## amorphous InGaZnO4, O atom (bonded to 2 Ga and 1 Zn; 2.43 Å from the defect) at interstitial H (charge -1; as a hydroxyl; nearest metals Zn at 2.5 Å, Zn at 2.5 Å, Ga at 2.7 Å, In at 2.9 Å and Ga at 3.0 Å)
DFT (r2SCAN) results
remark: such values missed their lab check; a learned potential made the glass; it may ionize in a larger cell; metals trap two of the electrons, and in HSE06 such forms are almost never as stable as charge +1
¹⁷O quadrupolar coupling constant C_Q: -5.48 MHz
electric field gradient asymmetry parameter: 0.63

## α-cristobalite SiO2(101) terminated by 4.9 non-geminal single silanol groups per nm², reaction O-H* + CoCp2 → O-Co(C5H5)* + CpH (first ligand exchange), surface cell area 1.63 nm²
r2SCAN+rVV10 results
remark: this method missed its lab check on barriers; a higher saddle may lie on the way; a spin crossing wasn't calculated
transition-state energy relative to the adsorbed state: 1.16 eV
relative energy of the transition state (zero = separated reactants): 0.42 eV
activation energy of the reverse reaction starting from the adsorbed products: 0.78 eV